Within r2SCAN+U+rVV10, Al$_2$CuSi$_4$O$_{12}$ [P-1, #2] is found to have an exfoliation energy of 17.1 meV/Å².